PBE+D3(BJ) predicts that a sheet of In4Te2SeS in Pm (1 layer) (remark: doubtful) has an ionization potential of 5.2 eV.